[RPBE//rev-vdW-DF2] Ir(hfac)(CO)2(ads) → Ir(CF3C(O)CC(CF3)O)(CO)2(ads) + H(ads) on Ir(211) bearing 7.7 NH per square nanometre, 1.82 nm² cell, hfac: hexafluoroacetylacetonate (remark: an adsorbed state may be short-lived; it may split as it lands; the barrier may be far too high, as the path may not begin at the reactant's lowest pose; the reactant is unbound in this method, so this means little): activation energy from the adsorbed reactant = 2.58 eV
[r2SCAN meta-GGA] amorphous In-Ga-Zn-O (In:Ga:Zn = 1:3:6), Ga atom (neighbours O at 1.80, 1.83 and 1.84 Å; H at 1.74 Å; nearest metal Zn at 2.93 Å; 1.74 Å from the defect) at an O vacancy holding one H (charge 0; as H on metal; the missing O was bonded to 2 Ga and 2 Zn; nearest metals Zn at 2.0 Å, Zn at 2.1 Å, Ga at 2.1 Å, Ga at 2.3 Å and Zn at 3.1 Å) (remark: a learned potential made the glass; this form is never the stable one in HSE06): s-orbital spin population in the atom's PAW sphere = 0.003 electrons, l = 1 projected spin population in the atom's PAW augmentation sphere = 0.008 electrons, l = 2 spin population in the atom's PAW augmentation sphere = 0.003 electrons
[r2SCAN meta-GGA] amorphous In-Ga-Zn-O (In:Ga:Zn = 2:1:1), O atom (bonded to 1 In, 1 Ga and 2 Zn at 1.90 to 2.29 Å), defect-free, quenched sample 8 (remark: such values missed their lab check; a learned potential made the glass): ¹⁷O NMR quadrupolar coupling parameter C_Q = 3.82 MHz, quadrupolar asymmetry parameter ηQ = 0.85
[r2SCAN meta-GGA] amorphous In-Ga-Zn-O (In:Ga:Zn = 1:4:1), O atom (bonded to 3 Ga; 2.79 Å from the defect) at an O vacancy holding one H (charge +1; as H on metal; the missing O was bonded to 1 In, 1 Ga and 1 Zn; nearest metals Ga at 1.9 Å, In at 2.2 Å, Zn at 2.2 Å, Ga at 3.4 Å and Ga at 3.6 Å) (remark: not checked against measurements; a learned potential made the glass; without the cell's charged background, about 0.2 eV higher per unit of positive charge; with the core hole its sign may differ): initial-state O 1s core-level shift (CLS) from the mean O binding energy in the defect-free film = 0.07 eV, initial-state chemical shift of the O 1s XPS binding energy from the same atom's defect-free value = -0.24 eV
[r2SCAN on HSE06 geometries] o-HfO2 (Pca21), Sc_Hf–Ta_Hf center, charge -1, spin 1/2, about C1 symmetry, nucleus: Sc with 7 O at 2.12 to 2.34 Å, part of the defect, 3.67 Å from the atom with the most spin (remark: the electron may be partly the host's own): local spin population from Voronoi analysis = 0.002 electrons
[RPBE] Ge, As_Ge–F_i center, at the measured lattice, charge 0, C3v symmetry (remark: the cell may be too small): smallest bond length r(F–Ge) at the defect centre (64-site cell, one-point Brillouin-zone sampling) = 2.078 Å
[ωB97M-V/SMD//B3LYP-D4] H3O⁺-assisted hydrolysis of the Ge–N bond of GeF3-NH2 (a model cluster for the oxidized germanium nitride surface) in water, 3 further explicit waters, etchant at 1 mol/L, associative path (remark: this method missed its lab check): Gibbs energy change ΔG for forming the prereaction complex from the separated reactants at 25 °C = 35.6 kJ/mol, Gibbs free energy of the first transition state (Ge-O bond formation) relative to the separated reactants at 25 °C = 37.1 kJ/mol, relative Gibbs energy of intermediate 1 (adduct, 25 °C, separated reactants = 0) = 15.2 kJ/mol, G(INT2, adduct) − G(separated reactants) at 25 °C = -23.9 kJ/mol, Gibbs free energy of TS3 (Ge-O bond formation) relative to the separated reactants at 25 °C = -13.0 kJ/mol, ΔG(INT3, adduct) vs. separated reactants at 25 °C = -67.2 kJ/mol
[r2SCAN meta-GGA] amorphous In-Zn oxide (In:Zn = 5:1), In atom (bonded to 6 O; 3.88 Å from the defect) at interstitial H (charge +1; as a hydroxyl; nearest metals Zn at 2.4 Å, In at 2.7 Å, In at 2.8 Å, In at 3.0 Å and In at 3.5 Å) (remark: such values missed their lab check, which had only other elements; a learned potential made the glass): ¹¹⁵In NQCC (C_Q) = 118 MHz, quadrupolar asymmetry parameter ηQ = 0.68
[GGA-PBEsol] Ru at the Σ11 (113)[1-10] symmetric tilt grain boundary in bcc Mo, one solute atom per 0.99 nm² (remark: the same calculation in r2SCAN missed its lab check): E_seg at the most favorable segregation site, relative to a substitutional site in bulk Mo (negative if bound) = -1.01 eV
[r2SCAN ΔSCF] cubic Y2O3 (Ia-3), F on O's site next to Ge on Y's site, charge -2, on the Y site with 6 O at 2.25 to 2.33 Å, atom: Ge with 2 O at 1.96 to 1.99 Å, part of the defect (remark: such values missed their lab check): Ge 2p binding energy minus that of germanium substituting for yttrium in charge state +1 = -3.74 eV, initial-state contribution to the Ge 2p core-level shift relative to substitutional Ge on the Y site in charge state +1 = -3.02 eV, final-state relaxation contribution to the Ge 2p BE shift (reference: Ge on the Y sublattice at charge +1) = -0.72 eV
[r2SCAN meta-GGA] amorphous oxide of Ga and Zn in the atomic ratio 1:2, O atom (bonded to 1 Ga and 3 Zn; 3.79 Å from the defect) at interstitial H (charge -1; as a hydroxyl; nearest metals Zn at 2.3 Å, Zn at 2.4 Å, Zn at 2.6 Å, Zn at 2.7 Å and Ga at 3.0 Å) (remark: not checked against measurements; a learned potential made the glass; metals trap two of the electrons, and in HSE06 such forms are almost never as stable as charge +1; includes a lasting rearrangement of the glass; without the cell's charged background, about 0.2 eV higher per unit of positive charge; with the core hole its sign may differ): initial-state O 1s core-level shift (CLS) from the mean O binding energy in the defect-free film = -0.16 eV, initial-state chemical shift of the O 1s XPS binding energy from the same atom's defect-free value = 0.21 eV
[HISS] wurtzite ZnO (P63mc), In on Zn's site next to a vacancy of O, net spin 0 μB at charge +3 and 1 μB at charge +2, in a metastable form at charge +2 (remark: one charge is never the lowest (negative U); the pair isn't bound at some charges; one vibration describes it poorly; from an extrapolated curve; such barriers missed their lab check, and real ones can be far lower): classical barrier to electron trapping by the defect in charge state +3, from configuration-coordinate curves = 0.15 eV, Marcus electron-capture barrier, q = +3 = 0.02 eV, Marcus-theory energy barrier to hole capture, initial charge +2 = 0.00 eV
[RPBE at r2SCAN's lattice] gallium phosphide (GaP), Si_Ga–H_i center, charge 0, C3v symmetry, local vibrational mode: the 3rd highest of 4, 2-fold degenerate: harmonic frequency calculated in the 64-atom host supercell with one k-point = 474 cm^-1
[DD-r2SCAN] zincblende ZnS, point defect V_S, net spin 0 μB at charge +2 and 1 μB at charge +1 (remark: one charge is never the lowest (negative U); such values missed their lab check): PL FWHM (0 K, electron capture, initial charge +2) = 0.25 eV, spectral width of the emission at T = 0 K (h⁺ capture, initial q = +1) = 0.31 eV
[PBEsol ΔSCF on r2SCAN geometries] quartz (SiO2) (P3221), Al_Si–Cu_i center, charge 0, atom: Al with 4 O at 1.70 to 1.78 Å, part of the defect (remark: such values missed their lab check, which had only other elements): Al 2p binding energy minus that of aluminum substituting for silicon in charge state -1 = 1.42 eV
[HSE06 hybrid DFT] GaAl7N8 (Cm), Sr on Ga's site, an ordered alloy: nearest-neighbour Sr–N distance, charge state -1 = 2.28 Å, strontium displacement from the lattice site in the -1 charge state = 0.01 Å
[LAK on r2SCAN geometries] amorphous oxide of In and Ga in the atomic ratio 1:2, In atom (bonded to 6 O; to 5 O without the defect; 2.83 Å from the defect) at interstitial H (charge -1; as a hydroxyl; nearest metals Ga at 2.5 Å, Ga at 2.6 Å, In at 2.6 Å, Ga at 2.8 Å and In at 2.8 Å) (remark: such values missed their lab check, which had only other elements; a learned potential made the glass; metals trap two of the electrons, and in HSE06 such forms are almost never as stable as charge +1; includes a lasting rearrangement of the glass): ¹¹⁵In NQCC (C_Q) = 294 MHz
[optB88-vdW on rev-vdW-DF2 geometries] ZrO2(-111) (monoclinic, clean surface), ordered monolayer of the thiol C6HF5S (R-SH → RS* + H*, R = pentafluorophenyl, H* on a surface anion), 2.25 molecules per nm², 1 per cell (remark: not checked against measurements): average reaction energy per adsorbate (uncoated surface and gas as reference, negative = favourable) = -2.17 eV
[PBE0-D3(BJ)//ωB97X-D3(BJ)] product complex of the gas-phase ligand exchange Cu(dmap)2 + BCl3 → Cu(dmap)Cl + BCl2OCH(CH2N(CH3)2)(CH3), doublet; dmap: 1-dimethylamino-2-propoxide (remark: not checked against measurements): enthalpy minus the summed enthalpies of the isolated reactants, all at 298 K = -209.6 kJ/mol
[PBEsol ΔSCF on r2SCAN+rVV10 geometries] clean Cu(100), surface Cu atom (bonded to 8 Cu, and to Si of the adsorbate; level with the adsorbate-free surface's top heavy atom) beside reacted SiH3(NiPr2) (split into C6H16NSi (on Cu) and H (on Cu)), coverage 0.99 per nm² (remark: its lab check passed, but had no case like this; other products may be lower): Cu 2p3/2 binding energy (referenced to the Fermi level, calibrated to one measured line) = 932.82 eV, Cu 2p3/2 BE shift from the substrate signal = 0.01 eV
[ωB97M-V/SMD//B3LYP-D4] ring opening of SiH2(SiH2)5 (an amorphous Si cluster model) by HF2⁻ in aqueous solution at the Si-Si bond of SiH2-SiH2, 3 further explicit waters, etchant at 1 mol/L, associative path (remark: this method missed its lab check; no saddle was found, so a constrained structure stands in for it): Gibbs free energy ΔG at 25 °C of the second transition state, in which the Si–Si bond breaks, referenced to infinitely separated reactants = 86.9 kJ/mol
[r2SCAN on HSE06 geometries] beta-Ga2O3 (C2/m), Li_Ga–N_O center, charge 0, spin 1/2, on the O site with 3 Ga at a mean 1.91 Å and the Ga site with 6 O at a mean 2.00 Å, about C1 symmetry, nucleus: Ga with 3 O at 1.80 to 1.85 Å and 1 N at 1.94 Å, 1.94 Å from the atom with the most spin (remark: the isotropic part lacks core polarization; in a test radical the isotropic part was over 25% off the all-electron value): A_iso(⁶⁹Ga) = -108 MHz, dipolar hyperfine coupling T(⁶⁹Ga) (A∥ = A_iso + 2T) = 3.61 MHz
[HSE06 on r2SCAN geometries] amorphous In-Ga-Zn oxide (In:Ga:Zn = 1:2:1), O atom (bonded to 2 Ga and 1 Zn; 3.48 Å from the defect) at an O vacancy with one H 3.3 Å away (charge -1; as H on metal; the missing O was bonded to 2 Ga and 1 Zn; the metals nearest to the vacant site are In at 1.5 Å, Ga at 1.8 Å, Zn at 2.1 Å, In at 3.2 Å and Ga at 3.3 Å) (remark: such values missed their lab check; a learned potential made the glass; metals trap two of the electrons, and in HSE06 such forms are almost never as stable as charge +1): ¹⁷O NMR quadrupolar coupling parameter C_Q = 5.56 MHz
[r2SCAN+rVV10] Co_5 cluster on monolayer MoTe2, lowest form found, unreacted with the surface (remark: this method missed its lab check; an atom lies within the surface; includes the cost of raising sunken adatoms to the surface; rests on an intact structure that is metastable against reacting with the surface): binding energy per atom relative to isolated adatoms (positive = bound) = -0.54 eV